DFT results

Formula & Space group & System & Method & Remark & Result \\
\hline
orthorhombic Hf0.5Zr0.5O2(100) on amorphous SiO2 & - & O atom (bonded to 2 Hf at 1.99 to 2.66 Å and 1 Zr at 2.02 Å; 2.9 Å from the defect's centre; 3.1 Å into the orthorhombic Hf0.5Zr0.5O2 from the interface) at an O vacancy (charge 0; 4.5 Å into the orthorhombic Hf0.5Zr0.5O2 from the interface) in a stack & HSE06 ΔSCF & atoms' shifts narrowly missed their lab check; one small model of the interface; the alloy is an ordered stand-in & defect-induced shift in the O 1s binding energy of the same atom -0.15 eV \\
single Au atom adsorbed on Rh(110) & - & - & r2SCAN+rVV10 & this method missed its lab check on metal adatoms; the slab's magnetism may be an artefact & E$_{ads}$ (vs. isolated atom, negative = bound) -4.084 eV \\
a free-standing (001) film of 6 cation layers cut from polar orthorhombic (Pca21) Hf0.5Zr0.5O2 & - & polar axis c, Hf and Zr in alternate planes, 1×2 cell, with 2 × (OH⁻ added on the positive face and H⁺ added on the negative face), doped with 1 Be for Hf and 1 O vacancy per 53 Å² cell, dopants in the middle layers & LDA on r2SCAN+rVV10 geometries & not checked against measurements; the doped film is only metastable; includes a rearrangement of a face & solution energy per Be, taking up wurtzite BeO and giving off monoclinic HfO$_2$ 2.166 eV per Be \\
monoclinic zirconium dioxide & P2$_1$/c, #14 & Si incorporated on the Zr sublattice neighboring Sr incorporated on the Zr sublattice, charge -1, spin 1/2, about C1 symmetry, nucleus: Zr with 7 O at 2.07 to 2.28 Å, 2.17 Å from the atom with the most spin & DD-PBE0 on HSE06 geometries & this charge is never the stable one; the isotropic part lacks core polarization & Zr-91 spin-dipolar hyperfine constant A$_{dip}$ (A∥ = A$_{iso}$ + 2A_dip) -1.56 MHz \\
InGaZnO4 & P2/m & Zn on Ga's site next to a vacancy of O, Ga and Zn ordered in rows, charge 0, spin 1/2, on the O site with 2 Ga and 2 Zn at a mean 1.99 Å, about Cs symmetry, nucleus: Zn with 4 O at 1.97 to 2.12 Å, part of the defect, 3.35 Å from the atom with the most spin & DFT-HSE06 & this charge is never the stable one; the isotropic part lacks core polarization & zinc-67 hyperfine interaction along the principal axis of weakest coupling 53.8 MHz; intermediate-magnitude principal value of the ⁶⁷Zn hyperfine tensor 56.0 MHz; ⁶⁷Zn A-tensor principal value (largest by magnitude) 66.0 MHz \\
amorphous Ga-Zn oxide (Ga:Zn = 1:1) & - & O atom (bonded to 2 Ga and 2 Zn at 1.88 to 2.32 Å), defect-free, quenched sample 5 & HSE06 on r2SCAN geometries & such values missed their lab check; a learned potential made the glass; the sign means little, as η is near 1 & ¹⁷O NMR quadrupolar coupling parameter C_Q 2.64 MHz \\
amorphous InGaZnO_x (In/Ga/Zn molar ratio 3/1/1) & - & O atom (bonded to 2 In, 1 Ga and 1 Zn; 2.71 Å from the defect) at an O vacancy holding one H (charge -1; as H on metal; the missing O was bonded to 2 In and 1 Ga; nearest metals In at 2.0 Å, Ga at 2.2 Å, In at 2.3 Å, In at 3.4 Å and Ga at 3.6 Å) & HSE06 on r2SCAN geometries & such values missed their lab check; a learned potential made the glass; metals trap two of the electrons, and in HSE06 such forms are almost never as stable as charge +1 & ¹⁷O NMR quadrupolar coupling parameter C_Q 4.40 MHz \\
initially bare monoclinic WO3(001), after replacing 1.8 O per nm² by 2 F each & - & 1.08 nm² cell & r2SCAN+rVV10 & - & Q$_{Bader}$ (mean, before modification) of surface W that ends up bonded to 1 added F 3.12 e; mean net atomic charge (Bader) after modification, surface W with 1 added F neighbors 3.23 e; avg. W-O back bond length, surface before modification, intact bonds, surface W with 1 added F 1.929 Å; mean W–O back-bond length after modification, intact back bonds of surface W bonded to 1 added F 1.916 Å \\
loss of one H atom from adsorbed COH to the Al/Ru-terminated RuAl(110) surface, leaving CO* and H* & - & - & r2SCAN+rVV10//rev-vdW-DF2 & the same calculation in rev-vdW-DF2 missed its lab check; the slab's lower magnetic state isn't used & E$_{TS}$ − E$_{IS}$, with the adsorbed reactant as initial state 0.95 eV \\
interstitial Ir atom in organosilicate glass (SiCOH) with 25% CH$_2$ bridges & - & charge +1, Fermi level at mid-gap, mean over cells' lowest sites & DD-PBE0 on r2SCAN geometries & not checked against measurements; the glass is a bond-switching model & incorporation energy relative to an isolated Ir atom -1.96 eV \\
amorphous oxide of Ga and Zn in the atomic ratio 5:1 & - & Ga atom (neighbours O at 1.85, 1.90 and 1.92 Å; H at 1.53 Å; nearest metal Zn at 2.90 Å; 1.53 Å from the defect) at an O vacancy holding two H (charge +2; as one H on metal and a hydroxyl; the missing O was bonded to 3 Ga; nearest metals Ga at 1.6 Å, Ga at 2.6 Å, Ga at 3.0 Å, Ga at 3.3 Å and Ga at 3.3 Å) & HSE06 on r2SCAN geometries & such values missed their lab check; a learned potential made the glass & gallium-71 quadrupolar coupling C_Q -34.5 MHz; EFG asymmetry parameter η 0.54 \\
amorphous oxide of In and Ga in the atomic ratio 2:1 & - & O atom (bonded to 2 In and 1 Ga; 3.55 Å from the defect) at an O vacancy holding one H (charge +1; as H on metal; the missing O was bonded to 2 In and 1 Ga; nearest metals Ga at 2.0 Å, In at 2.1 Å, In at 2.2 Å, In at 3.4 Å and In at 3.6 Å) & LAK on r2SCAN geometries & such values missed their lab check; a learned potential made the glass; includes a lasting rearrangement of the glass & ¹⁷O NMR quadrupolar coupling parameter C_Q 4.37 MHz \\
amorphous InGaZnO_x (In/Ga/Zn molar ratio 1/1/2) & - & O atom (neighbours Ga at 1.78 Å (which has 4 O), In at 2.05 Å (5 O), Zn at 2.10 Å (5 O)), defect-free, quenched sample 5, 1 eV broadening, energy scale calibrated to ZnO's measured peak & r2SCAN with a full core hole & not checked against measurements; a learned potential made the glass & cross section at the 1st of 5 maxima in the O K-edge NEXAFS spectrum 0.79 Mb; absolute height of the 2nd of 5 peaks in the oxygen K-edge absorption spectrum 0.76 Mb; O K-edge absorption cross section at the 3rd of 5 peaks 0.74 Mb; O K-edge XAS peak cross-section (peak 4 of 5) 0.51 Mb; O K-edge XAS peak cross-section (peak 5 of 5) 0.44 Mb \\
amorphous Al$_2$O$_3$ film on amorphous SiO$_2$ & - & Si atom (bonded to 3 O at 1.64 Å and 1 Si at 2.50 Å; 1.3 Å from the defect's centre; 1.9 Å into the amorphous SiO2 from the interface) at an O vacancy (charge 0; 2.9 Å into the amorphous SiO2 from the interface) in a stack & r2SCAN ΔSCF on HSE06 geometries & atoms' shifts narrowly missed their lab check; one small model of the interface; the frozen core made Si's shifts 12% too large in test molecules & defect-induced shift in the Si 2p binding energy of the same atom -0.36 eV \\
m-hafnia & - & Ba incorporated on the Hf sublattice, charge -1, spin 1/2, about C1 symmetry, nucleus: Hf with 7 O at 2.00 to 2.75 Å, 2.75 Å from the atom with the most spin & DFT-HSE06 & this charge is never the stable one & local spin population from Voronoi analysis -0.011 electrons; p-projected spin magnetization within the atom's PAW sphere -0.001 electrons; d-projected spin magnetization within the atom's PAW sphere -0.009 electrons \\
Ge(001)-(2×1):H & - & reaction AsH3(g) + H* → AsH2* + H2(g) (exchange with a surface group; the two bonds swap partners) at a surface Sn atom next to Ge, 2.56 nm² cell & r2SCAN+rVV10 & - & interatomic distance of the newly created As-Sn bond in the reaction product 2.63 Å \\
amorphous InGaZnO_x (In/Ga/Zn molar ratio 1/4/1) & - & O atom (bonded to 3 Ga and 1 Zn; 2.94 Å from the defect) at an O vacancy (charge +2; the missing O was bonded to 2 Ga and 1 Zn; nearest metals Ga at 2.3 Å, Zn at 2.4 Å, Ga at 2.6 Å, Ga at 3.5 Å and Ga at 3.6 Å) & HSE06 on r2SCAN geometries & such values missed their lab check; a learned potential made the glass & ¹⁷O NMR quadrupolar coupling parameter C_Q 4.58 MHz \\
*Mo(HBr)(NH)Br$_3$ → *Mo(NH)Br$_3$ + *HBr on β-Mo$_2$N(001) (Mo/N-terminated) & - & - & RPBE//rev-vdW-DF2 & - & E$_{TS}$ − E$_{IS}$, with the adsorbed reactant as initial state 0.97 eV \\
gas-phase dissociative electron attachment e⁻ + SnMe3(NiPr2) → SnMe2(NiPr2)⁻ + CH3 & - & - & PBE0-D3(BJ)//ωB97X-D3(BJ) & not checked against measurements & 0 K thermochemical limit for the reaction 1.07 eV \\
exchange reaction Ga(CH$_3$)$_3$(g) + SiCl(CH$_3$)$_3$(g) → Ga(CH$_3$)$_2$Cl(g) + Si(CH$_3$)$_4$(g) & - & - & transition-state theory with Eckart tunneling on ωB97M-V//ωB97X-D3(BJ) & not checked against measurements & common logarithm of the limiting high-pressure reaction probability per collision at 100 °C -24.0; common logarithm of the limiting high-pressure reaction probability per collision at 200 °C -20.2; common logarithm of the limiting high-pressure reaction probability per collision at 300 °C -17.7; common logarithm of the limiting high-pressure reaction probability per collision at 400 °C -15.9 \\
Al-doped antipolar orthorhombic Pbca HfO$_2$ with 12.5% Al on the cation sites and 3.12% charge-compensating O vacancies on the O sites & - & clamped to the polar phase's (111) plane at 0% biaxial strain, in its own lowest orientation, one quasi-random Hf28Al4O62 cell & r2SCAN+rVV10 & not checked against measurements; a more distorted form of the stress-free polar phase is lower & relative energy with respect to the ferroelectric Pca2_1 film 3.7 meV per formula unit \\
surface step Si$_3$H$_8$* → SiH$_3$SiH$_2$* + SiH$_3$* on NiSi(111), nickel/silicon-terminated, precovered by 0.6 iPr-dad per nm² & - & 1.54 nm² cell, iPr-dad: 1,4-diisopropyl-1,4-diazabutadiene & rev-vdW-DF2 & this method missed its lab check on clean surfaces' barriers; an adsorbed state may be short-lived; a lower path, on which other bonds change too, may exist & E$_{TS}$ − E$_{IS}$, with the adsorbed reactant as initial state 0.49 eV \\
the reaction SiH2Cl2* → SiHCl2* + H* on Si-terminated Mo3Si(110) precovered with 14.8 F per nm² & - & 1.35 nm² cell & RPBE//rev-vdW-DF2 & the surface itself rearranges; the layer rearranges into a higher form than its reference, and a lower one may exist; the layer rearranges into a lower form than its reference; the layer has a lower arrangement that the search missed; counts from the reactant's rearranged layer; may include a further rebuilding of the surface & reverse barrier referenced to the products adsorbed separately 1.33 eV \\
AbBcA BaCcB to AbBcA CbAaC sliding transition in a bilayer of α-In$_2$Se$_3$-type Al$_2$Te$_3$ with the fourfold sides outward & - & sites lettered from the bottom, anions in capitals & DFT (LDA) & not checked against measurements & shear DW energy (FK model) 0.784 eV/nm; line energy of a tensile domain wall in the Frenkel-Kontorova model 1.367 eV/nm; Frenkel–Kontorova width of a tensile-type domain wall 6.52 nm \\